Computed values

Compound & Symmetry & System & Method & Remark & Result \\
\hline
amorphous 1:1:2 indium-gallium-zinc oxide & - & In atom (neighbours O at 2.06, 2.08, 2.19 and 2.43 Å; nearest metal Zn at 3.11 Å; 2.04 Å from the defect) with the most spin in its sphere at an O vacancy (charge +1; the missing O was bonded to 1 In and 2 Zn; nearest metals Zn at 1.9 Å, In at 2.0 Å, Zn at 2.4 Å, Zn at 2.8 Å and In at 3.4 Å) & r2SCAN & a learned potential made the glass; this form is never the stable one in HSE06 & atomic s spin population ρ_s in the PAW sphere 0.085 electrons; spin-up minus spin-down p occupancy of the atom's PAW sphere 0.065 electrons; d spin density integrated over the atom's PAW sphere 0.005 electrons \\
monoclinic hafnium dioxide & - & pair made of a La substitutional on Hf and a H interstitial (La_{Hf}–H_{i}), charge -1, spin 1/2, about C1 symmetry, nucleus: Hf with 7 O at 2.04 to 2.24 Å, 5.64 Å from the atom with the most spin & HSE06 & hardly checked against measurements for such a metal; this charge is never the stable one; the orbital term is left out, and may be large; the isotropic part lacks core polarization & smallest-magnitude principal value of the ¹⁷⁷Hf hyperfine tensor 13.2 MHz; principal component of A(¹⁷⁷Hf) with the second-largest magnitude 14.1 MHz; largest-magnitude principal value of the ¹⁷⁷Hf hyperfine tensor 14.5 MHz \\
ligand substitution in water ([Au(H2O)2]⁺ + CH4N2S ⇄ [Au(CH4N2S)(H2O)]⁺ + H2O) & - & ligand, in any protonation state: thiourea & ωB97M-V/SMD//B3LYP-D4 with no outer waters & this method missed its lab check; the method's mean absolute error on like measurements is 8.1 log units & lg K for complex formation at 25 °C 17.8; standard Gibbs free energy of reaction at 25 °C -101.5 kJ mol⁻¹ \\
ZrCu2Zn & #225 & r2SCAN structure & r2SCAN & - & resistivity–mean free path product, constant-λ approximation 15.1 ×10⁻¹⁶ Ω m² \\
a-Si3N4 with 4.3 NH2/nm² and 4.3 NH/nm² & - & reaction N-H* + Ru(tmm)(CO)3 → N-Ru(CO)3(tmm·H)* (Ru(tmm)(CO)3 = tricarbonyl(trimethylenemethane)ruthenium) at a full inhibitor layer of acetylacetone (enol) (bound by Hacac + NH2* → C5H7O2* + NH3; 3.4 per nm²), less one molecule per cell,, 1.16 nm² cell, gas at 10 Pa & transition-state theory on optB88-vdW//r²SCAN+rVV10 & not checked against measurements; its edge-sharing tetrahedra may be unusually reactive; one patch of a glass that a learned potential made; the slab has a lower form; with estimated vibrations & log10 of the rate constant from the adsorbed state in s⁻¹ at 250 °C -13.2 \\
TaO(OH)3(H2O)2(aq) + H⁺ + HSO4⁻ = Ta(SO4)(OH)3(H2O)2(aq) + H2O & - & ligand, in any protonation state: sulfate & DLPNO-CCSD(T)/CBS//B3LYP-D4 plus ωB97M-V/SMD solvation with no outer waters and a literature proton hydration energy & not checked against measurements, and ωB97M-V/SMD's mean absolute error on binding constants is 8.1 log units & logarithmic equilibrium constant log K at 25 °C 3.7 \\
the aqueous cleavage of the Si-N bond of Si(OH)3-NH2 (a cluster model of silicon nitride) by F⁻ & - & no further explicit waters, etchant at 1 mol/L, associative path & r²SCAN-D4/SMD//B3LYP-D4 & this method missed its lab check; the change with temperature is unreliable; with so few waters the separated reactants lie too high, so the etchant seems too reactive; ωB97M-V's Si-N barriers are far below those from measured etch rates & log10 of the Eyring rate constant per bond (s⁻¹) at 80 °C and 1 M etchant 4.7 \\
solid Mo(C5Me5)(NtBu)Cl2 & - & molecular crystal, space group P212121, 4 formula units per primitive cell & rev-vdW-DF2 & this method missed its lab check on differences between like compounds; this functional's sublimation energies depend on the pseudopotentials & static energy of sublimation ΔE_sub, phonons and molecular vibrations excluded 114.6 kJ mol⁻¹; estimated sublimation enthalpy ΔH_sub at 298 K (static ΔE_sub − 2RT) 109.6 kJ mol⁻¹; intermolecular cohesive energy (molecules fixed in their crystal conformation) 120.8 kJ mol⁻¹; intramolecular energy change on going from the crystal conformation to the relaxed gas-phase conformation -6.2 kJ mol⁻¹ \\
the aqueous conversion of [Co(HPO4)(H2O)5]⁺ (octahedral, singlet, ligand bound by 1 phosphoryl O, protonated at phosphoryl O) to [Co(H2PO4)(OH)(H2O)4]⁺ (octahedral, quintet, ligand bound by 1 phosphoryl O, protonated at phosphoryl O ×2) & - & balanced by liquid water; ligand, in any protonation state: phosphate & ωB97M-V/SMD//B3LYP-D4 with no outer waters & not checked against measurements & standard free energy change ΔG° at 25 °C 10.9 kJ mol⁻¹ \\
fcc Ir(111)/hcp Ru(0001)/fcc Ir(111) junction with 4 atomic layers of Ru & - & listed from the bottom up, strained by up to 0.4%, close-packed rows parallel, the two leads aligned & PBEsol with spin–orbit coupling + Landauer transport & the same calculation in r2SCAN missed its lab check on sharp joins of pure metals; an idealized interface & RA 0.425 fΩ m²; average reflection probability R 43.7 %; Landauer conductance per unit area 1.027 ×10¹⁵ S/m² \\
bare Si(100), with buckled dimers (p(2×2)) & - & Cl atom (bonded to Ga, and to Si of the surface; one of 2 alike) of intact adsorbed GaCl3, coverage 0.85 per nm² & r²SCAN on r²SCAN+rVV10 geometries & partly dissociated, with a bond stretched by over 18%; at best metastable, as a reacted form is lower & ground-state QTAIM charge of Cl -0.70 e; QTAIM charge of Cl in the presence of the core hole, including the hole's charge -0.04 e; adsorbate's uptake of Bader electrons in response to core ionisation (overstates the charge transfer) 0.33; range (max − min) of Cl 2p3/2 shifts over like atoms in the initial-state approximation 0.30 eV \\
D019 La3Al & - & r2SCAN structure & LAK + Boltzmann transport with a constant mean free path & the same calculation in r2SCAN missed its lab check & Hall carrier concentration n_H at 295 K (from the magnitude of the mean R_H) 7.09 ×10²² cm⁻³; μ_H(295 K) per nm of mean free path 0.587 cm2/V·s \\
gas-phase dissociation GeCl2(OMe2) → GeCl(OMe2) + Cl & - & - & PBE0-D3(BJ)//ωB97X-D3(BJ) & not checked against measurements & dissociation energy at 0 K 4.11 eV \\
one N atom replacing one O atom in amorphous In-Ga oxide (In:Ga atomic ratio 1:5) & - & at an O site originally bonded to Ga at 1.87 Å, Ga at 1.91 Å, Ga at 1.92 Å, Fermi level at the conduction band minimum, against ½N2 and ½O2 & HSE06 (relaxed in HSE06) & a learned potential made the glass; not checked against measurements, and a related check on crystals missed; one site in one model & formation energy in charge state +1 5.04 eV; formation energy in charge state 0 4.24 eV; formation energy in charge state -1 3.58 eV \\
the reaction SiCl* → Cl* + Si* on Si-terminated C54-TiSi2(111) & - & - & harmonic transition-state theory on RPBE//rev-vdW-DF2 & - & log10(k_1/s⁻¹), forward step, T = 200 °C 7.6; log10(k_1/s⁻¹), forward step, T = 300 °C 8.5; log10(k_1/s⁻¹), forward step, T = 400 °C 9.2 \\
CaF2(111) & - & ligand transfer F* + Si(CH3)4 → CH3* + SiF(CH3)3, which hands CH3 to a top Ca atom (originally bonded to 7 F), 1.52 nm² cell & rev-vdW-DF2//r²SCAN+rVV10 & r2SCAN+rVV10 missed its lab check on barriers; a lower path may exist & forward activation barrier starting from the adsorbed reactant 2.57 eV; transition-state energy relative to the separated reactants 2.30 eV; reverse activation barrier relative to the adsorbed products 1.11 eV; overall activation barrier including product desorption (maximum energy increase from any state to a subsequent one) 2.57 eV \\
zinc blende Al0.75Sc0.25N with Ti on 12.5% of the cation sites and compensating vacancies on 4.17% of the cation sites & - & stress-free, one quasi-random Al28Sc12Ti6N48 cell & r²SCAN+rVV10 & - & mean atomic charge of Al from Bader analysis 2.48 e; mean atomic charge of Sc from Bader analysis 1.87 e; mean atomic charge of Ti from Bader analysis 1.99 e; mean atomic charge of N from Bader analysis -2.17 e \\
reaction Mo(N(CH3)2)3(NH3)* → Mo(N(CH3)2)2(NH3)* + N(CH3)2* on Mo/N-terminated β-Mo2N(001) & - & - & harmonic transition-state theory on RPBE//rev-vdW-DF2 & - & log10(k_1/s⁻¹), forward step, T = 200 °C 11.9; log10(k_1/s⁻¹), forward step, T = 300 °C 12.1; log10(k_1/s⁻¹), forward step, T = 400 °C 12.2; log10(k_rev/s⁻¹) at 300 °C, per site at unit coverages 2.0 \\
CaPd2P2 & #139 & r2SCAN structure & LAK + Boltzmann transport with a constant mean free path & not checked against measurements & orbital contribution to the transverse MR ratio (3-axis avg., B·λ = 100 T·nm) 0.26 %; orbital contribution to the transverse MR ratio (3-axis avg., B·λ = 1000 T·nm) 13 %; ordinary (orbital) longitudinal magnetoresistance averaged over three axes at a field–mean-free-path product of 100 T nm 0.21 %; ordinary (orbital) longitudinal magnetoresistance averaged over three axes at a field–mean-free-path product of 1000 T nm 12 % \\
amorphous 3:2:1 indium-gallium-zinc oxide & - & O atom (bonded to 1 In and 2 Ga at 1.90 to 2.21 Å), defect-free, quenched sample 2 & r²SCAN with semicore states & such values missed their lab check; a learned potential made the glass & ¹⁷O QCC (C_Q) 6.17 MHz \\
vanadium mononitride & #187 & Co diffusion by exchange with a vacancy, on V's site, paired with a vacancy of V & HSE06 on r²SCAN geometries & not checked against measurements; a hybrid on so coarse a k-mesh is unreliable in a metal; activation energies built on it missed their lab check & E_m in the (001) plane 2.13 eV \\
baddeleyite (zirconium oxide) & - & Ru substitutional on Zr (Ru_{Zr}), net spin 2 μB at charge +2 and 3 μB at charge +1 & r2SCAN & the spin is unsure; the host itself traps this carrier about as well; this method missed its lab check & (2+/+) charge transition level above the VBM 0.17 eV; (2+/+) charge transition level below the CBM 3.99 eV \\
low-density non-crystalline InGaZnO4 (mass density 5.24 g/cm³) & - & Zn atom (neighbours O at 1.82, 1.94 and 1.97 Å; nearest metal Ga at 2.67 Å; 1.77 Å from the defect) at an O vacancy (charge +2; the missing O was bonded to 1 Ga and 3 Zn; nearest metals Zn at 1.8 Å, Ga at 2.0 Å, Zn at 2.8 Å, Zn at 2.8 Å and In at 3.5 Å) & r2SCAN & such values missed their lab check; a learned potential made the glass; includes a lasting rearrangement of the glass & QCC C_Q for Zn-67 48.6 MHz; EFG tensor asymmetry 0.68 \\
near-interface arsenic vacancy at the Al2O3/In0.5Ga0.5As(001) interface with cation termination & - & 4.8 Å into the In0.5Ga0.5As from interface 2, the lower cation-terminated (001) face of In0.5Ga0.5As against Al2O3, at a site bonded to 2 Ga + 2 In & r2SCAN & one site in one model; one charge is only metastable; the same calculation in HSE06 missed its lab check & E(+3/+2) − E_V, with E_V of In0.5Ga0.5As -0.11 eV; E(+3/+1) − E_V, with E_V of In0.5Ga0.5As -0.39 eV; E(+2/+1) − E_V, with E_V of In0.5Ga0.5As -0.67 eV; E(+1/0) − E_V, with E_V of In0.5Ga0.5As 0.48 eV; E(+1/-1) − E_V, with E_V of In0.5Ga0.5As 0.39 eV; E(0/-1) − E_V, with E_V of In0.5Ga0.5As 0.29 eV \\
CuAu-ordered GaAlAs2 & P-4m2 & interstitial Mg, an ordered alloy, in the growth that favours it most, with chemical potentials relative to the elements of -0.72 eV for Mg & r²SCAN with HSE06 band edges & a lower state may be missing; the guest may have taken a host atom's site; not checked against measurements & formation energy E_f of the defect with charge 0 for a Fermi level at the top of the valence band 2.47 eV \\
polar orthorhombic (Pca21) ZrO2 with Be on 9.38% of the cation sites and compensating vacancies on 4.69% of the O sites & - & stress-free, one quasi-random Zr29Be3O61 cell & r²SCAN+rVV10 & a more distorted form of the stress-free polar phase is lower & mass density ρ 5.603 g cm⁻³; effective frequency of the polar phonons 312 cm-1 \\
polar orthorhombic (Pca21) ZrO2 with Ge on 9.38% of the cation sites & - & stress-free, one quasi-random Zr29Ge3O64 cell & HSE06 & not checked against measurements; the polar phase is strongly distorted; uncertain, as one strain is very soft & bulk modulus (Voigt–Reuss–Hill average) 168 GPa; shear modulus (Voigt–Reuss–Hill average) 63 GPa \\
bare Cu(111) slab & - & reaction [C6H5S]* + HfCp(NMe2)3 → NMe2* + [C6H5S]Hf(C5H5)(NMe2)2 (HfCp(NMe2)3 = (cyclopentadienyl)tris(dimethylamido)hafnium) at a full inhibitor layer of benzenethiol (bound by PhSH → C6H5S* + ½ H2; 5.4 per nm²), less one molecule per cell,, 1.48 nm² cell & r²SCAN+rVV10 & not checked against measurements; a surface atom is drawn up, over an unknown barrier & final-state energy with products adsorbed, relative to reactants at infinite separation 1.57 eV \\
interstitial H near the interface of amorphous Al2O3 on amorphous InGaZn4O7 & - & 1.2 Å into the amorphous InGaZn4O7 from interface 1, bonded to 1 O at charge +1, bonded to 1 In at charge -1 & HSE06 & one site in one model; this method missed its lab check & isotropic hyperfine coupling constant A_iso of the 1H nucleus with the most spin density, charge state 0 1343.6 MHz \\
intermediate in the aqueous cleavage of the Ge-Ge bond of GeH(GeH3)2-GeH3 (a cluster model of germanium) by OH⁻ & - & 3 further explicit waters, etchant at 1 mol/L, direct path with no adduct; at this point: with the bond broken and a new group on the center & B3LYP-D4/C-PCM & - & r(Ge–Ge_leaving) 4.205 Å; d(Ge–O) of the new bond 1.852 Å; angle θ between the newly formed bond and the bond to the leaving group (LG) 50 degrees \\
gas-phase dissociative electron attachment e⁻ + 1-C4H8 → CH3CH2CHCH⁻ + H & - & parent molecule: 1-butene & ωB97M-V//ωB97X-D3(BJ) & not checked against measurements & thermochemical onset at 0 K 3.95 eV \\
bare TiC(100) & - & - & rev-vdW-DF2 & - & work function Φ 4.66 eV \\